Calculated properties

When FeIrNi6 (P4/mmm) is calculated with GGA-PBEsol (remark: doubtful), the MAE (positive for easy axis) is 0.248 meV/atom and the K_u is 3.596 MJ/m³.
When MgCoIrSn (F-43m) (+3% biaxial strain in the (110) plane, other dimensions held) is calculated with GGA-PBEsol (remark: doubtful: the differences between the cells may be largely numerical noise or rounding), the MAE (positive for easy axis) is -0.001 meV/atom and the K_u is -0.010 MJ/m³.
We ran EV93 on B2Fe2Ni (P4/mbm) (remark: doubtful) and found that its MAE (positive for easy axis) is -0.055 meV/atom, its K_u is -1.066 MJ/m³ and its orbital part of the moment on the most strongly magnetic element is 0.027 μB.
When Co2NiPd (P4/nmm) is calculated with DFT-LDA (remark: doubtful), the MAE (positive for easy axis) is -0.024 meV/atom.
We ran GGA-PBEsol on AuLiMn (I4mm) (keeping the MnAuAg lattice) (remark: doubtful) and found that its MAE (positive for easy axis) is -0.021 meV/atom.
When CuFePt6 (P4/mmm) is calculated with DFT-LDA (remark: doubtful), the MAE (positive for easy axis) is 0.079 meV/atom and the K_u is 0.915 MJ/m³.
When IrMnMoTa (P4/nmm) is calculated with GGA-PBEsol (remark: doubtful), the MAE (positive for easy axis) is 0.236 meV/atom and the K_u is 2.557 MJ/m³.
We ran DFT-LDA on D03-ordered AlFe3 (ε_[111] = -3.6%, uniaxial) (remark: doubtful) and found that its MAE (positive for easy axis) is 0.022 meV/atom, its K_u is 0.343 MJ/m³, its orbital part of the moment on the most strongly magnetic element is 0.015 μB, its energy difference ΔE with respect to the unstrained lattice is 20.26 meV/atom and its uniaxial stress σ (positive in tension) is -17.91 GPa. In experiments on unstrained AlFe3 (AlFe3-type ordered, Fm-3m), the magnetic anisotropy constant is -0.008 MJ/m³ (298 K, K1, annealed, ordered).
We ran GGA-PBEsol on L10 FePt (P4/mmm) (4 GPa) (remark: doubtful: differences from other cells or methods may come from unequal k-meshes, smearings or other settings) and found that its MAE (positive for easy axis) is 1.536 meV/atom and its K_u is 18.68 MJ/m³. Measurements on FePt (L1_0, P4/mmm) at ambient pressure find a magnetic anisotropy constant of 6.6 MJ/m³ (uniaxial Ku).
We ran GGA-PBEsol on CFe2SnW (P4/mmm) (-2% (001) biaxial strain) (remark: doubtful) and found that its MAE (positive for easy axis) is 0.247 meV/atom and its K_u is 3.224 MJ/m³.
When MnS2Te (R-3m) is calculated with DFT-LDA (remark: doubtful), the MAE (positive for easy axis) is -0.172 meV/atom.
When CoGeMn2 (P4/mmm) is calculated with GGA-PBEsol (remark: doubtful), the MAE (positive for easy axis) is 0.099 meV/atom and the K_u is 1.369 MJ/m³.
We ran GGA-PBEsol on MnPt2Sc (P4/mmm) (-3.6% (001) biaxial strain) (remark: doubtful) and found that its MAE (positive for easy axis) is 0.556 meV/atom.
We ran BEEF-vdW on Co3GeOs2 (P-3m1) (remark: doubtful) and found that its MAE (positive for easy axis) is -0.133 meV/atom, its K_u is -1.688 MJ/m³ and its orbital part of the moment on the most strongly magnetic element is 0.031 μB.
When Sc3CoIn2 (P4/mmm) is calculated with GGA-PBEsol (remark: doubtful: differences from other cells or methods may come from unequal k-meshes, smearings or other settings), the MAE (positive for easy axis) is -0.002 meV/atom and the K_u is -0.018 MJ/m³.
When Cu3MnTe4 (P-42m) (keeping the MnFe3Te4 lattice) is calculated with GGA-PBEsol (remark: doubtful), the MAE (positive for easy axis) is 0.014 meV/atom and the K_u is 0.099 MJ/m³.
When MnIrNiAl (Pmmm) is calculated with DFT-LDA, the MAE (positive for easy axis) is -0.884 meV/atom, the K_u is -11.45 MJ/m³, the orbital part of the moment on the most strongly magnetic element is 0.034 μB, the polycrystalline Poisson's ratio ν (Hill average) is 0.333, the longitudinal acoustic velocity (polycrystalline average) is 5.496 km/s and the polycrystalline transverse sound velocity is 2.748 km/s.
When Co4MoPt (F-43m) (+3% (001) biaxial strain) is calculated with DFT-LDA (remark: doubtful), the MAE (positive for easy axis) is 0.003 meV/atom, the K_u is 0.037 MJ/m³, the orbital part of the moment on the most strongly magnetic element is 0.035 μB, the energy difference ΔE with respect to the unstrained lattice is 29.98 meV/atom and the average in-plane stress (tensile positive) is 13.11 GPa.
When AgCo2Cu (P4mm) is calculated with GGA-PBEsol (remark: doubtful), the MAE (positive for easy axis) is -0.106 meV/atom and the K_u is -1.386 MJ/m³.
When CoCu2Pt2 (P-3m1) (ε_[0001] = -1.2%, uniaxial) is calculated with GGA-PBEsol (remark: doubtful), the MAE (positive for easy axis) is 0.055 meV/atom and the K_u is 0.684 MJ/m³.
When FePdS2 (P-6m2) (ε_[0001] = -1%, uniaxial) is calculated with GGA-PBEsol (remark: doubtful), the MAE (positive for easy axis) is -0.044 meV/atom, the K_u is -0.482 MJ/m³ and the uniaxial stress σ (positive in tension) is -3.418 GPa.
When CoPt5 (P4/mmm) is calculated with BEEF-vdW (remark: doubtful), the MAE (positive for easy axis) is 0.015 meV/atom, the K_u is 0.154 MJ/m³ and the orbital part of the moment on the most strongly magnetic element is 0.067 μB.
We ran GGA-PBEsol on AlAuMn2 (P4/mmm) (remark: doubtful) and found that its MAE (positive for easy axis) is 0.179 meV/atom and its K_u is 2.067 MJ/m³.
We ran GGA-PBEsol on ordered MnAl0.5In0.5 (P4/mmm) (remark: doubtful) and found that its MAE (positive for easy axis) is -0.006 meV/atom and its K_u is -0.067 MJ/m³.